First-principles data

Pca2_1 ZrO2 (010) slab in vacuum (6 cation layers), top and bottom surfaces each with 1 NH replacing oxygen per 27 Å² cell, polar direction c | HSE06 on r²SCAN+rVV10 geometries (remark: not checked against measurements; sensitive to the arrangement of H; the k-mesh can miss a band edge) | E_vac − E_VBM averaged over both surfaces 6.25 eV | mean electron affinity of the two faces 2.47 eV | calculated E_g (counting any surface states) 3.78 eV
a free-standing (001) film of 6 cation layers cut from monoclinic (P21/c) HfO2, at -3% biaxial strain, bare | r²SCAN+rVV10 (remark: the same calculation in HSE06 missed its lab check; the k-mesh can miss a band edge) | mean bulk-based ionization potential (IP) of the top and bottom surfaces 8.09 eV